* Ga$_{11}$Cs$_{8}$Cl (R$\bar{3}$c): r²SCAN shifted to the HSE06 gap refractive index at 589 nm (E ⊥ c) 4.56, c-axis refractive index at 589 nm 3.65
* Ac$_{2}$PmTl$_{3}$S$_{6}$ (C2/m): r²SCAN+rVV10 shifted to the HSE06 gap refractive index at 589 nm for light polarized along a 2.68, refractive index n$_{b}$ at 589 nm 2.68, index of refraction at 589 nm for light polarized perpendicular to the ab-plane 2.69
* BiLiSeS (R3m): r²SCAN shifted to the HSE06 gap + SOC refractive index at 589 nm (E ⊥ c) 4.31, c-axis refractive index at 589 nm 3.89
* manganese(II) selenide (MnSe) (P4/nmm): r²SCAN+rVV10 shifted to the HSE06 gap refractive index at 589 nm (E ⊥ c) 2.85, c-axis refractive index at 589 nm 2.47 [measured: MnSe (Fm-3m): refractive index = 3.12 (at 589 nm)]
* InBiCl$_{6}$ (C2): r²SCAN shifted to the HSE06 gap + SOC index of refraction at 589 nm for light polarized perpendicular to the ab-plane 2.01, refractive index at 589 nm for light polarized along a 2.08, refractive index n$_{b}$ at 589 nm 2.09
* C10H8Cl2N2S2Sn (C2/c): r²SCAN+rVV10 shifted to the HSE06 gap refractive index at 10° from [001] at a wavelength of 589 nm 1.91, refractive index n$_{b}$ at 589 nm 1.97, index of refraction at 589 nm along a principal axis tilted 20° from a 2.07
* TaO2(OH) (P1): r²SCAN shifted to the HSE06 gap index of refraction at 589 nm along a principal axis tilted 55° from a 2.02, refractive index at 17° from [001] at a wavelength of 589 nm 2.08, refractive index at 589 nm in a direction 31° from the b axis 2.13
* BaMnF4 (Cmc21): r²SCAN+U shifted to the HSE06 gap refractive index at 589 nm for light polarized along a 1.54, refractive index n$_{b}$ at 589 nm 1.52, c-axis refractive index at 589 nm 1.53 [measured: refractive index = 1.505 (at 589 nm, greatest principal value), refractive index = 1.48 (at 589 nm, least principal value)]
* CsLiNpS3 (Cmcm): r²SCAN+rVV10 shifted to the HSE06 gap refractive index at 589 nm for light polarized along a 2.35, refractive index n$_{b}$ at 589 nm 2.12, c-axis refractive index at 589 nm 2.34
* NaCs$_{2}$Se$_{2}$ (C2/m): r²SCAN+rVV10 shifted to the HSE06 gap refractive index n$_{b}$ at 589 nm 2.08, index of refraction at 589 nm along a principal axis tilted 49° from a 2.15, refractive index at 25° from [001] at a wavelength of 589 nm 2.43
* SrSmCuS3 (Pnma): r²SCAN shifted to the HSE06 gap refractive index at 589 nm for light polarized along a 2.61, refractive index n$_{b}$ at 589 nm 2.61, c-axis refractive index at 589 nm 2.52
* Ni$_{2}$Cd$_{2}$PbO$_{6}$ (C2/m): r²SCAN+U shifted to the HSE06 gap refractive index (589 nm, nearly ⊥ ab plane) 2.31, refractive index n$_{b}$ at 589 nm 2.37, index of refraction at 589 nm along a principal axis tilted 10° from a 2.38
* AlCsP$_{2}$Se$_{7}$ (C2): r²SCAN+rVV10 shifted to the HSE06 gap index of refraction at 589 nm for light polarized perpendicular to the ab-plane 2.44, refractive index n$_{b}$ at 589 nm 2.69, refractive index at 589 nm for light polarized along a 2.82
* ScCsSe$_{4}$ (P4/nbm): r²SCAN+rVV10 shifted to the HSE06 gap refractive index at 589 nm (E ⊥ c) 3.50, c-axis refractive index at 589 nm 2.50
* AlPbKCl$_{6}$ (P312): r²SCAN shifted to the HSE06 gap + SOC refractive index at 589 nm (E ⊥ c) 1.86, c-axis refractive index at 589 nm 1.77
* Sm(HSeO$_{3}$)(SeO$_{3}$)·2H$_{2}$O (P2$_{1}$2$_{1}$2$_{1}$): r²SCAN+rVV10 shifted to the HSE06 gap refractive index at 589 nm for light polarized along a 1.75, refractive index n$_{b}$ at 589 nm 1.77, c-axis refractive index at 589 nm 1.72
* V$_{3}$InBa$_{2}$O$_{11}$ (P2$_{1}$/c): r²SCAN shifted to the HSE06 gap refractive index n$_{b}$ at 589 nm 2.03, c-axis refractive index at 589 nm 2.04, RI (589 nm, ⊥ bc plane) 2.06
* parawollastonite (calcium metasilicate) (P2$_{1}$/c): r²SCAN shifted to the HSE06 gap index of refraction at 589 nm along a principal axis tilted 36° from a 1.63, refractive index n$_{b}$ at 589 nm 1.64, refractive index at 42° from [001] at a wavelength of 589 nm 1.64 [measured: refractive index = 1.63 (wollastonite, monoclinic, at 589 nm, mean index, natural mineral)]
* ErHoCBr$_{2}$ (P3m1): r²SCAN+rVV10 shifted to the HSE06 gap refractive index at 589 nm (E ⊥ c) 2.53, c-axis refractive index at 589 nm 2.62
* NpPtPbO$_{6}$ (P$\bar{3}$1c): r²SCAN shifted to the HSE06 gap refractive index at 589 nm (E ⊥ c) 2.67, c-axis refractive index at 589 nm 2.47
* nickel antimonate (NiSb$_{2}$O$_{6}$) (P321): r²SCAN+U shifted to the HSE06 gap refractive index at 589 nm (E ⊥ c) 2.17, c-axis refractive index at 589 nm 2.12
* MgNiCo3O8 (R-3m): r²SCAN+U shifted to the HSE06 gap refractive index at 589 nm (E ⊥ c) 3.05, c-axis refractive index at 589 nm 2.57
* RbGdZnS3 (Cmcm): r²SCAN+rVV10 shifted to the HSE06 gap refractive index at 589 nm for light polarized along a 2.31, refractive index n$_{b}$ at 589 nm 2.18, c-axis refractive index at 589 nm 2.32
* TmAc2ScS6 (P21/c): r²SCAN shifted to the HSE06 gap index of refraction at 589 nm along a principal axis tilted 56° from a 2.57, refractive index at 21° from [001] at a wavelength of 589 nm 2.57, refractive index n$_{b}$ at 589 nm 2.60
* VAgS$_{2}$ (P$\bar{6}$m2): r²SCAN shifted to the HSE06 gap refractive index at 589 nm (E ⊥ c) 3.00, c-axis refractive index at 589 nm 3.04
* Zn$_{2}$K$_{4}$Cs$_{2}$O$_{5}$ (C2/m): r²SCAN shifted to the HSE06 gap refractive index at 39° from [001] at a wavelength of 589 nm 1.76, refractive index n$_{b}$ at 589 nm 1.84, index of refraction at 589 nm along a principal axis tilted 39° from a 1.84
* AuZnAg$_{2}$F$_{6}$ (P$\bar{1}$): r²SCAN shifted to the HSE06 gap refractive index at 20° from [001] at a wavelength of 589 nm 1.91, refractive index at 589 nm in a direction 9° from the b axis 2.03, refractive index at 589 nm for light polarized almost perpendicular to the bc plane 2.19
* Ca2TiWO6 (P-1): r²SCAN+U shifted to the HSE06 gap refractive index (589 nm, nearly ⊥ ab plane) 0.82, refractive index at 589 nm in a direction 32° from the b axis 1.27, index of refraction at 589 nm along a principal axis tilted 32° from a 1.13
* C$_{10}$H$_{3}$Br$_{2}$Cl$_{2}$IN$_{2}$ (P1): r²SCAN+rVV10 shifted to the HSE06 gap refractive index at 589 nm for light polarized almost perpendicular to the bc plane 1.86, refractive index at 589 nm in a direction 7° from the b axis 1.98, refractive index at 4° from [001] at a wavelength of 589 nm 2.02
* Cd$_{4}$Te$_{4}$O$_{14}$ (P$\bar{1}$): r²SCAN shifted to the HSE06 gap refractive index at 45° from [001] at a wavelength of 589 nm 2.06, refractive index at 589 nm in a direction 42° from the b axis 2.07, index of refraction at 589 nm along a principal axis tilted 7° from a 2.13
* C$_{10}$H$_{8}$N$_{2}$O (P$\bar{1}$): r²SCAN+rVV10 shifted to the HSE06 gap index of refraction at 589 nm along a principal axis tilted 12° from a 1.53, refractive index at 589 nm in a direction 27° from the b axis 1.94, refractive index at 13° from [001] at a wavelength of 589 nm 2.38
* K3Hg2SbO6 (C2/m): r²SCAN shifted to the HSE06 gap refractive index at 31° from [001] at a wavelength of 589 nm 1.90, refractive index n$_{b}$ at 589 nm 1.97, index of refraction at 589 nm along a principal axis tilted 19° from a 2.16